Nb₂Se₃(10-1) (P2₁/m) on a CdS(110) (F-43m) substrate by r2SCAN+rVV10 with HSE06 band edges (remark: this method failed a lab check: a barrier's change between two metals on one substrate) → electron barrier 0.418 eV, hole barrier 1.69 eV
P63/mmc MoS2(0001) on Cmce KO(111) by r2SCAN+rVV10 with HSE06 band edges → valence offset (film less substrate) -0.158 eV, conduction offset (film less substrate) -2.95 eV
V₂AlC(0001) (P6₃/mmc)/BiVO₄(001) (Pbcn) stack by r2SCAN+rVV10 → shortest distance across 1.97 Å, interface dipole -0.760 eV
LaAlO₃(10-14) (R-3c)/Si(110) (Fd-3m) stack by r2SCAN+rVV10 → work of separation 2.11 J/m², shortest distance across 1.75 Å, interface dipole -2.57 eV
P2/c ZnWO4(010) on Ibam Ba2ZnAs2(010) by r2SCAN+rVV10 with HSE06 band edges → valence offset (film less substrate) -3.27 eV, conduction offset (film less substrate) -0.0427 eV
TaC(100) (Fm-3m)/Bi(0001) (R-3m) stack by r2SCAN+rVV10 → work of separation 0.711 J/m², shortest distance across 2.91 Å, contact potential -0.501 eV
HoAuSn(110) (F-43m) on top of RbTbS₂(10-11) (R-3m) by r2SCAN+rVV10 with HSE06 band edges (remark: 4f levels left out) → valence offset (film less substrate) 2.73 eV, conduction offset (film less substrate) -0.354 eV
Zr(0001) (P6₃/mmc)/ZrO₂(111) (Fm-3m) stack by r2SCAN+rVV10 (remark: this method failed a lab check: work of separation) → work of separation 2.06 J/m²
MgTi₂O₅(001) (Cmcm)/KCl(110) (Fm-3m) stack by r2SCAN+rVV10 → work of separation 0.514 J/m², shortest distance across 2.50 Å, interface dipole 1.10 eV
MgI2 on HfS2 by r2SCAN+rVV10 with HSE06 band edges → electron barrier from the lower sheet into the upper 2.36 eV
BaTiO₃(100) (Amm2) on top of SrTiO₃(110) (Pm-3m), lattice match 4 by r2SCAN+rVV10 with HSE06 band edges → valence offset (film less substrate) 0.203 eV, conduction offset (film less substrate) 0.383 eV; vs experimental value: the interface of SrTiO3 with BaTiO3: valence band offset 0 eV (in size)
Cd0.9375Mg0.0625Te/Cd0.25Mg0.75Te on Cd0.9375Mg0.0625Te(110) by HSE06 + spin-orbit coupling → electron barrier from the first layer into the second 0.598 eV, hole barrier from the first layer into the second 0.447 eV, calculated first layer's gap 1.36 eV, calculated second layer's gap 2.41 eV
BaAg₅(11-21) (P6/mmm)/CaWO₄(001) (I4₁/a) stack by r2SCAN+rVV10 → shortest distance across 2.65 Å, interface dipole -0.184 eV
Pd(110) (Fm-3m)/CuCl(110) (F-43m) stack by r2SCAN+rVV10 (remark: this method failed a lab check: work of separation) → work of separation 1.64 J/m²
Ta₂B(101) (I4/mcm)/ZnSb₂O₆(100) (P4₂/mnm) stack by r2SCAN+rVV10 → shortest distance across 1.93 Å, interface dipole -2.36 eV
Ti3GeO8 [P2/m] by DFT-r2SCAN → volume 10.1 Å³ per atom
SrLaN4 [P4/mmm] by DFT-r2SCAN (remark: the magnetic order is undecided) → magnetic moment 0.09 μB per atom
Cs₂PbCl₆(111) (Fm-3m)/YOF(0001) (R-3m) stack by r2SCAN+rVV10 → work of separation 0.329 J/m², shortest distance across 3.19 Å, interface dipole -0.444 eV
Pnnm CuSe2(101) on P-3m1 Mg3Sb2(10-11) by r2SCAN+rVV10 → shortest distance across 2.58 Å, interface dipole 1.08 eV
HfB₂(11-20) (P6/mmm) on a KN₃(112) (I4/mcm) substrate by r2SCAN+rVV10 with HSE06 band edges (remark: this method failed a lab check: a barrier's change between two metals on one substrate) → electron barrier 2.22 eV, hole barrier 3.30 eV
NdGa₂(10-12) (P6/mmm)/CrN(100) (Fm-3m) stack by r2SCAN+rVV10 (remark: this method failed a lab check: work of separation) → work of separation 2.00 J/m²
Lu contact on GaAs(001) by DFT-r2SCAN → interface energy -3.01 J/m²
MoN(10-10) (P6₃mc) on a NaErS₂(10-14) (R-3m) substrate by r2SCAN+rVV10 with HSE06 band edges (remark: this method failed a lab check: a barrier's change between two metals on one substrate; 4f levels left out) → electron barrier 1.09 eV, hole barrier 2.05 eV
Fm-3m Cu(111) on P63/mmc C(0001) by r2SCAN+rVV10 → work of separation 0.480 J/m², shortest distance across 3.28 Å, contact potential 0.741 eV